Simulation summary

| Compound | System | Theory | Remark | Result |
|---|---|---|---|---|
| amorphous SiO2 slab bearing 4.1 OH per square nanometer of surface | band of the twist of CH2 bonded to two C (mixed with the rock of CH3 bonded to C; bend of CH bonded to two C and Ru; one mode per cell) at the reacting site before the step O-H* + O-Ru(EtCp)* → (O)2Ru* + EtCpH (earlier: Ru(EtCp)(dmpd) binds at O-H and loses dmpd as Hdmpd; dmpd = 2,4-dimethylpentadienyl), cell area 1.5 nm² | DFT (PBEsol) | not checked against measurements; one small patch, and a learned potential made the glass | IR intensity per cell with the field normal to the surface 0.2 km/mol |
| fully passivated Si(100)-2×1 with one NH2 on each dimer atom along one side of the row and one H on each along the other | band of the N-C stretch of CH2 bonded to C and N (mixed with the N-C stretch of CH3 bonded to N; the higher in wavenumber of 2 such; 3 modes per cell) at the reacting site after the step N-H* + Hf(NEtMe)4 → N-Hf(NEtMe)3* + HNEtMe, cell area 1.2 nm² | r2SCAN+rVV10 | not checked against measurements; the product may have lower forms | IR intensity per cell with the field normal to the surface 9.8 km/mol |
| hydroxylated (-111) face of monoclinic-phase HfO2 with singly coordinated OH at 2.3 nm⁻² and bridging OH at 2.3 nm⁻² | band of the umbrella of CH3 bonded to In (2 modes per cell) at the reacting site after the step O-H* + InMe3 → O-InMe2* + CH4, cell area 1.3 nm² | DFT (PBEsol) | not checked against measurements; another conformer than in r2SCAN+rVV10; noisy force constants; the product may have lower forms; rough, from few k-points | infrared intensity per cell, sum of the two in-plane polarizations 0.1 km/mol |
| amorphous InGaZnO4 slab bearing 6.9 OH per square nanometer of surface | band of the bend of OH bonded to two Zn (the higher in wavenumber of 2 such; one mode per cell) at the reacting site after the step O-H* + SiH3(NiPr2) → O-SiH3* + HNiPr2, cell area 1.2 nm² | r2SCAN+rVV10 | not checked against measurements; one small patch, and a learned potential made the glass; the product may have lower forms | IR intensity per cell with the field normal to the surface 0.4 km/mol |
| bare Mo(110) | band of the in-plane vibration of H bonded to three Mo (the lower in wavenumber of 2 such; one mode per cell) at the reacting site after the step SiHMe3 → SiMe3* + H*, 1.1 nm² cell | DFT (PBEsol) | not checked against measurements; the product may have lower forms | IR intensity per cell with the field normal to the surface 0.1 km/mol |
| hydroxylated α-Al2O3(0001) surface with 15.3 bridging OH groups per nm² | band of the O-H stretch of weakly hydrogen-bonded OH bonded to two Al (the lower in wavenumber of 2 such; one mode per cell) at the reacting site before the step O-SiMe3* + AlMe3 → O-AlMe2* + SiMe4 (earlier: SiMe3(NMe2) binds at O-H and loses NMe2 as HNMe2), cell area 1.4 nm² | DFT (PBEsol) | not checked against measurements; rough, from few k-points | infrared intensity per cell, sum of the two in-plane polarizations 47 km/mol |